Pt(111) (clean surface), ordered monolayer of the phosphonic acid C18H39O3P (R-PO(OH)2 → RPO3H* + ½ H2, R = octadecyl) | r2SCAN+rVV10 on rev-vdW-DF2 geometries (remark: not checked against measurements; a small difference, which magnifies errors) | differential reaction energy per molecule from 3.75 to 4.28 molecules/nm² (negative = favorable): -1.2 eV
bare Cu(100), ordered monolayer of the thiol C11H25NS (R-SH → RS* + ½ H2, R = 11-aminoundecyl) | rev-vdW-DF2 (remark: not checked against measurements; without the metal adatoms that real thiolates bind; a small difference, which magnifies errors) | differential reaction energy per molecule from 3.94 to 4.51 molecules/nm² (negative = favorable): -2.3 eV | differential reaction energy per molecule from 4.51 to 5.26 molecules/nm² (negative = favorable): -2.4 eV